DFT results

## rhombohedral Cu2 Ga1 Ru1 Sc4(10-10) slab (R-3m, No. 166), film thickness 5.3 Å
r2SCAN meta-GGA results
electron work function: 3.41 eV

## InBi2Te4 (R-3m), neutral Te vacancy (3-fold site), 28-atom cell, from the pure elements
HSE06+D3(BJ) results
remark: doubtful: it includes the strain energy of another functional's geometry
energy of formation: 1.71 eV

## tetragonal Au1 Ni2 Zr2 (P4/mbm, No. 127), W on the Zr site, sublattice concentration 1/12
r2SCAN meta-GGA results
length of lattice vector a: 6.967 Å
c: 3.305 Å
⟨dNN⟩ (dopant site, 6-fold coordination): 2.504 Å
volume change per atom: -1.244 %

## hexagonal Ca1 Nb6 Sn6 (P6/mmm, No. 191)
r2SCAN+SOC results
electronic density of states near the Fermi level (within about 0.4 eV): 0.481 states/eV per atom

## monoclinic ordered InP0.5Sb0.5(0 1 0) slab (Cm, No. 8), film thickness 6.6 Å
DFT (PBEsol) results
surface formation energy: 0.54 J/m^2

## monoclinic Au1 In3 Sr2 (Cm, No. 8), Cd on the In site (site 3 of 3), sublattice concentration 1/12
r2SCAN meta-GGA results
substitution energy E_sub: 0.32 eV

## tetragonal Ca1 Ir2 Zn4 (I4/mmm, No. 139)
PET-OMAD-S (machine-learned potential) results
compression modulus: 140 GPa

## tetragonal Ag2 Be1 Ge1 S4 (I-4, No. 82), Bi on the Ge site, sublattice concentration 1/4
r2SCAN meta-GGA results
calculated largest Eg near the Fermi energy: 1.185 eV
calculated energy gap between occupied and unoccupied states: 0.172 eV